Calculated properties

| crystal | case | theory | remark | E$_{TS}$ − E(separated reactants) [eV] | ΔE‡ (from the adsorbed state) [eV] | inhibitor-induced shift in transition-state energy (inhibited minus uninhibited surface, each at its best site) [eV] |
|---|---|---|---|---|---|---|
| methylated amorphous SiO$_{2}$ with 2.8 Si-CH$_{3}$/nm² and 1.4 OH/nm² (model of SiOCH) | reaction C-H* + RuO4 → C-(RuO4·H)* at a full inhibitor layer of (dimethylamino)dimethyl(octyl)silane (bound by SiMe2(nOct)(NMe2) + H* → SiC10H23* + C2H7N; 0.7 per nm²), 1.45 nm² cell | rev-vdW-DF2//r2SCAN+rVV10 | not checked against measurements; an unconfirmed saddle; one patch of a glass that a learned potential made; the slab may have a lower form | 0.83 | 1.17 | 0.00 |